- Nb2TiVS2O6 in Amm2: r2SCAN meta-GGA average distance from S to its 3 nearest neighbors 2.419 Å
- monoclinic Nb2PdSe3S3 in Cm: r²SCAN+D3(BJ) average distance from S to its 3 nearest neighbors 2.463 Å, average distance from Se to its 3 nearest neighbors 2.597 Å
- monoclinic SnTiHf2Te2S6 in Pm: r²SCAN+D3(BJ) average distance from S to its 3 nearest neighbors 2.527 Å, average distance from Te to its 3 nearest neighbors 2.865 Å
- triclinic As9Se4S2 in P-1: rev-vdW-DF2 (remark: doubtful: the cells may differ in a second way, such as a distortion that only some of them made, so their differences needn't come from the stated change) average distance from S to its 3 nearest neighbors 2.538 Å
- monoclinic lead cadmium sulfide (PbCd3S4) in Cm: r2SCAN meta-GGA average distance from S to its 3 nearest neighbors 2.578 Å
- Hf4Se3STe4 in Cm: r²SCAN+D3(BJ) average distance from S to its 3 nearest neighbors 2.543 Å, average distance from Se to its 3 nearest neighbors 2.673 Å
- monoclinic ordered WTe0.75S1.25 in Cm: r²SCAN+rVV10 average distance from S to its 3 nearest neighbors 2.411 Å, average distance from Te to its 3 nearest neighbors 2.721 Å
- monoclinic Mo3SeS3Te2 in Cm: r²SCAN+rVV10 average distance from S to its 3 nearest neighbors 2.421 Å, average distance from Se to its 3 nearest neighbors 2.528 Å